Computed values

hybrid DFT (HSE06) gives rhombohedral alite (tricalcium silicate) ([0001] axis strained uniaxially by +1%) a calculated band-gap energy of 4.85 eV.

rev-vdW-DF2 gives ordered Ga0.5Al0.5BN2 in R3m, rhombohedral ((0001)-plane biaxial strain: -1%) a calculated band-gap energy of 2.69 eV.